Simulation summary

With r2SCAN+U, we obtain for CoZnTl$_{2}$F$_{6}$ [Fm$\bar{3}$m] an average Bader volume of Tl of 24.0 Å3, an average Bader volume of Zn of 8.5 Å3, an average Bader volume of Co of 9.1 Å3 and an average Bader volume of F of 12.5 Å3.

With r2SCAN+U+rVV10, we obtain for CrN$_{4}$H$_{12}$ICl$_{2}$ [C2/m] a CBM effective mass of 19.00 mₑ.

With DFT (r2SCAN), we obtain for In$_{2}$Ni$_{4}$La$_{3}$ [C2/m] an average volume per atom of 21.4 Å3/atom.

Calculations on UMgBa$_{2}$O$_{6}$ [Fm$\bar{3}$m] with hybrid DFT (HSE06) yield a calculated minimum direct band gap of 3.95 eV, a calculated band gap in the presence of spin-orbit coupling of 3.63 eV and a calculated min. direct gap (incl. SOC) of 3.64 eV.

Calculations on SnAu$_{6}$Y [C2/m] with DFT (r2SCAN) yield a density of states at the Fermi level of 0.24 per eV per atom.

Calculations on Pt$_{2}$Pd$_{9}$Co [P4/mmm] with DFT (r2SCAN) yield an average net Bader charge per Co atom of 0.61 e, an average net Bader charge per Pd atom of -0.02 e and an average net Bader charge per Pt atom of -0.23 e.

With DFT (r2SCAN), we obtain for Ba2Mg6Sn3 [P-62m] a nearest-neighbour Mg–Sn distance of 2.87 Å and a nearest-neighbour Ba–Sn distance of 3.70 Å.

With r2SCAN+rVV10, we obtain for CrMn$_{2}$Se$_{6}$ [C2/m] a normalized volume derivative of the magnetic moment, (V/M)(dM/dV) of 0.40 and a B of 33.9 GPa.

Calculations on Ba3Pt2O7 [Cc] with DFT (r2SCAN) yield a Ba 5p electron count per atom (filled states) of 5.9, a DOS-weighted average of E − E$_{F}$ over occupied Ba 5p states of -11.62 eV, a Pt 5d electron count per atom (filled states) of 7.7, a DOS-weighted average of E − E$_{F}$ over occupied Pt 5d states of -3.95 eV, an O 2p electron count per atom (filled states) of 5.0 and a DOS-weighted average of E − E$_{F}$ over occupied O 2p states of -3.13 eV.

With r2SCAN+U, we obtain for ZnNi2F6 [P42/mnm] a largest sphere-integrated spin magnetic moment of 1.75 μB and an energy of the lowest competing magnetic order relative to the lowest altermagnetic order of -0.9 meV per magnetic atom.

With DFT (r2SCAN), we obtain for AgLi$_{2}$Ge [R$\bar{3}$m] (remark: metallic, and in good metals electrons carry most of the heat) a Pugh ratio (K/G) of 1.72, a longitudinal wave velocity of 4.36 km s⁻¹, a transverse sound velocity of 2.50 km s⁻¹, a mean sound velocity v$_{m}$ of 2.77 km s⁻¹, a Debye temperature of 333 K and an amorphous limit of the lattice thermal conductivity of 0.85 W m-1 K-1.

With DFT (r2SCAN), we obtain for RhNiMg$_{2}$Ge$_{2}$ [Ibam] a ħω_p of 4.06 eV, a Fermi-surface rms average of v$_{F}$ of 4.43 ×10⁵ m/s, a ρ$_{0λ}$ product of 14.7 ×10⁻¹⁶ Ω m², a smallest principal plasma frequency of 3.69 eV, a ħω_p (max) of 4.35 eV and an electrical resistivity times electron mean free path (ρ·λ) for transport along the best axis of 13.3 ×10⁻¹⁶ Ω m².